DFT results

Compound  System  Functional  Remark  Adiabatic electron affinity [eV]
gaseous Si(iBu)F3  name: trifluoro(isobutyl)silane  B2GP-PLYP-D3(BJ)//ωB97X-D3(BJ)  the ion is at best metastable; a dipole-bound anion wouldn't show in this basis  -0.92